Simulation summary

adsorbate-free Ir(111), surface Ir atom (bonded to 9 Ir, and to N of the adsorbate; 0.2 Å above the adsorbate-free surface's top heavy atom; one of 3 alike) beside intact adsorbed HfCp(NMe2)3, θ = 0.98 nm⁻² by r2SCAN+rVV10 -> lower end of the Ir–Ir bond-length range 2.70 Å, maximum Ir–Ir bond length 2.84 Å, surface–adsorbate Ir–N bond length 2.19 Å